First-principles data

With PET-OMat-S (machine-learned potential), we obtain for MgHg₂ZnSeTe₃ (#8) a G_Hill of 15.17 GPa, a VRH-averaged elastic modulus E of 40.00 GPa, a highest Γ-point phonon frequency of the simulation cell of 277.4 cm⁻¹, a mixing energy relative to Mg₃ZnSeTe₃ and Hg₃ZnSeTe₃ in the Cm structure of 0.295 meV per atom, a Voigt-Reuss-Hill Poisson ratio ν_VRH of 0.319 and a longitudinal wave velocity of the polycrystalline aggregate of 3.066 km s⁻¹.
Calculations on HgZn₃SSe₃ (#156) with MACE-MPA-0 (machine-learned potential) yield a G_Hill of 20.29 GPa, a VRH-averaged elastic modulus E of 54.02 GPa, an elastic stiffness constant C11 of 78.59 GPa, an elastic stiffness constant C12 of 40.08 GPa, an elastic stiffness constant C13 of 34.42 GPa and an elastic stiffness constant C33 of 108.1 GPa.
With EAM (force field), we obtain for Mo₂PtAg (#25) a G_Hill of 31.95 GPa, a VRH-averaged elastic modulus E of 89.01 GPa, a Voigt-Reuss-Hill Poisson ratio ν_VRH of 0.393, a longitudinal wave velocity of the polycrystalline aggregate of 3.836 km s⁻¹, a transverse elastic wave velocity in the polycrystal of 1.611 km s⁻¹ and an elastic Debye temperature θD of 212.2 K.
With PET-OMat-S (machine-learned potential), we obtain for CuHg2GaTe2S2 (C2) a G_Hill of 19.21 GPa, a VRH-averaged elastic modulus E of 50.58 GPa, a highest Γ-point phonon frequency of the simulation cell of 289.2 cm⁻¹, a mixing energy relative to CuHg₂GaTe₄ and CuHg₂GaS₄ in the I4̄2m structure of 16.83 meV per atom, a Voigt-Reuss-Hill Poisson ratio ν_VRH of 0.316 and a longitudinal wave velocity of the polycrystalline aggregate of 3.317 km s⁻¹.
With HSE06 hybrid DFT, we obtain for TaZrMn4 (F-43m) (remark: doubtful) a G_Hill of 88.94 GPa, a VRH-averaged elastic modulus E of 209.1 GPa, an elastic stiffness constant C11 of 209.3 GPa, an elastic stiffness constant C12 of 56.23 GPa, an elastic stiffness constant C44 of 98.33 GPa and a Voigt-Reuss-Hill Poisson ratio ν_VRH of 0.175.
With MACE-MPA-0 (machine-learned potential), we obtain for NaYRuH₆ (#216) a G_Hill of 51.19 GPa, a VRH-averaged elastic modulus E of 126.9 GPa, an elastic stiffness constant C11 of 145.8 GPa, an elastic stiffness constant C12 of 49.09 GPa, an elastic stiffness constant C44 of 53.15 GPa and a Voigt-Reuss-Hill Poisson ratio ν_VRH of 0.240.
Calculations on Ca₂PtGaN (#123) with PET-OMat-S (machine-learned potential) yield a G_Hill of 20.89 GPa, a VRH-averaged elastic modulus E of 56.16 GPa, an elastic stiffness constant C11 of 87.25 GPa, an elastic stiffness constant C12 of 6.29 GPa, an elastic stiffness constant C13 of 68.84 GPa and an elastic stiffness constant C33 of 229.5 GPa.
With PET-MAD-S 1.6 (machine-learned potential), we obtain for RaMgPH (#156) a G_Hill of 18.65 GPa, a VRH-averaged elastic modulus E of 48.80 GPa, an elastic stiffness constant C11 of 79.13 GPa, an elastic stiffness constant C12 of 37.27 GPa, an elastic stiffness constant C13 of 30.27 GPa and an elastic stiffness constant C33 of 46.32 GPa.